Simulation summary

Compound; Symmetry; Case; Theory; Remark; Result
O vacancy near the interface of SiO2 on Si-strained Si0.75Ge0.25(110); -; 0.1 Å into the Si0.75Ge0.25 from interface 1, total charge 0, reaction: Si-Si + H2O → Si-OH + H-Si; HSE06 + transition-state theory with a kT/h prefactor; "one path at one site in one model; an end point may not be fully relaxed; not checked against measurements"; "base-10 logarithm of the zero-point-corrected forward rate in s⁻¹ at 125 °C -4.1; base-10 logarithm of the zero-point-corrected forward rate in s⁻¹ at 400 °C 3.1; zero-point-corrected log10 of the reverse reaction rate in s⁻¹ at 125 °C -11.6; zero-point-corrected log10 of the reverse reaction rate in s⁻¹ at 400 °C -1.3"
single tin adatom on a bare TiC(100) surface; -; -; rev-vdW-DF2; the same calculation in r2SCAN+rVV10 missed its lab check on metal adatoms; adsorption energy referenced to the isolated gas-phase atom (negative if bound) -2.897 eV
Ta2Si; I4/mcm; unsupported nanowire of diameter 0.83 nm with its axis along [100], made, wire stoichiometry Ta14Si7, 21 atoms in the 1D unit cell, temperature 300 K, axial current flow; DFT (r2SCAN); "not checked against measurements; magnetic here, unlike the bulk, perhaps spuriously; functionals differ widely on its moments; another spin state competes; another spin state is nearly tied, and may conduct very differently"; "ballistic conductance at E − EF = -0.2 eV 1.20 G₀; ballistic conductance at E − EF = -0.1 eV 1.66 G₀; ballistic conductance at E − EF = +0.1 eV 1.76 G₀; ballistic conductance at E − EF = +0.2 eV 1.03 G₀"
a-InGaZnO (In:Ga:Zn = 2:1:3); -; "In atom (neighbours O at 2.12, 2.17, 2.18 and 2.29 Å; H at 1.82 Å; nearest metal Zn at 2.99 Å; 1.82 Å from the defect) at an O vacancy holding two H (charge 0; as two H on metals; the missing O was bonded to 3 In and 1 Zn; nearest metals In at 2.0 Å, Zn at 2.3 Å, In at 2.5 Å, In at 2.5 Å and Zn at 2.6 Å)"; LAK on r2SCAN geometries; "such values missed their lab check, which had only other elements; a learned potential made the glass"; "¹¹⁵In quadrupolar coupling constant C_Q 214 MHz; asymmetry ηQ of the quadrupole coupling tensor 0.86"
a-InGaZnO (In:Ga:Zn = 2:3:1); -; "O atom (bonded to 2 Ga and 1 Zn; 2.71 Å from the defect) at an O vacancy (charge +2; the missing O was bonded to 2 Ga and 1 Zn; nearest metals Ga at 2.0 Å, Zn at 2.1 Å, Zn at 2.7 Å, Ga at 3.2 Å and Ga at 3.2 Å)"; DFT (r2SCAN); "such values missed their lab check; a learned potential made the glass; includes a lasting rearrangement of the glass"; "¹⁷O NMR quadrupolar coupling parameter C_Q 4.85 MHz; asymmetry ηQ of the quadrupole coupling tensor 0.54"
clean Cu(111) surface; -; "surface Cu atom (bonded to 9 Cu, and to Cu of the adsorbate; level with the adsorbate-free surface's top heavy atom; one of 3 alike) beside the adsorbed product of the step Cu(acac)2 → Cu(acac)* + acac*, adsorbate coverage of 1.14 per nm²"; r2SCAN+rVV10; the product may have lower forms; "shortest Cu–Cu bond length 2.47 angstrom; largest bonded Cu–Cu distance 2.54 angstrom; Cu–Cu bond distance to the adsorbed species 2.47 angstrom"
zinc-blende InP; -; Mo substitutional on In (MoIn), global-minimum configuration found for each charge state; DD-r2SCAN; -; "Ω_rel for q = +1 with EF at the valence-band maximum -7.1 Å^3; charge-state +1 relaxation volume, Fermi level pinned to the conduction band edge 7.0 Å^3; biaxial strain coefficient of the formation energy ((001) plane, tensile strain positive) in charge state +1, Fermi energy at the valence-band maximum 29 meV/%; slope of defect formation energy vs. tensile strain, uniaxial stress along [110], charge +1, Fermi level at the valence band edge 14 meV/%"
α-Al2O3; R-3c; Si–O defect pair (Si_Al–O_i), charge -1, C1 symmetry, local vibrational mode: the highest of 2; DFT (r2SCAN); its lab check passed, but had no case like this; "harmonic frequency 988 1/cm; harmonic vibrational frequency (80-site supercell, single k-point) 993 1/cm; harmonic wavenumber for ²⁸Si → ³⁰Si isotopic substitution at the Si atom of the defect 986 1/cm; harmonic vibrational frequency with ¹⁸O substituted for ¹⁶O at the defect O atom 978 1/cm; ω_harm (¹⁶O→¹⁸O, one O at 1.70 Å from defect Si) 970 1/cm"
(110) surface of MgF2; -; ligand transfer F* + AlCl3 → Cl* + AlFCl2, which hands Cl to a top Mg atom (originally bonded to 5 F), 1.58 nm² slab cell; RPBE//r2SCAN+rVV10; not checked against measurements; adsorption energy of the reactant in the initial state, negative when bound -0.87 eV
Si-O bond breaking by H2O in the water-solvated Si(OSiH3)F2-OSiH3 cluster model of SiO2; -; no additional explicit waters, 1 M etchant, direct pathway without adduct formation; ωB97M-V/SMD//B3LYP-D4; this method missed its lab check; "relative electronic energy of the pre-reactive complex (separated reactants set to zero) -17.2 kJ/mol; electronic energy of the transition state relative to the separated reactants (Si-O forms, Si-O breaks and H transfer) 93.4 kJ/mol; ΔEel(separated reactants → product complex) -6.8 kJ/mol"
amorphous In-Ga-Zn oxide (In:Ga:Zn = 1:1:4); -; "Zn atom (bonded to 4 O; 3.86 Å from the defect) at an O vacancy (charge +2; the missing O was bonded to 1 In, 1 Ga and 2 Zn; nearest metals Zn at 2.1 Å, Zn at 2.3 Å, Ga at 2.3 Å, In at 2.6 Å and Ga at 2.9 Å)"; DFT (r2SCAN); "such values missed their lab check; a learned potential made the glass"; "nuclear quadrupole coupling constant C_Q of ⁶⁷Zn 13.1 MHz; asymmetry ηQ of the quadrupole coupling tensor 0.21"
reaction MoH2Cp2* → MoHCp2* + H* on Si-terminated Mo5Si3(110); -; -; RPBE//rev-vdW-DF2; "the reactant is unbound in this method, so this means little; the top lies below the separated reactants or products"; activation barrier relative to the adsorbed reactant -0.17 eV